First-principles data

At the MACE-MPA-0 (machine-learned potential) level, a neutral Ga vacancy (next to 1 N) in Ga6NP5 (C222) (24-atom cell, from the pure elements) shows a defect formation energy of 2.79 eV.